Simulation summary

Crystal & Space group & Method & Remark & Excess enthalpy over a mechanical mixture of Imma ScInAl$_{2}$N$_{4}$ and Imma ScInGa$_{2}$N$_{4}$ [meV atom⁻¹] \\
\hline
ScInAlGaN4 & Imma & DFT-PBE & doubtful: it includes the strain energy of another functional's geometry & 0.818 \\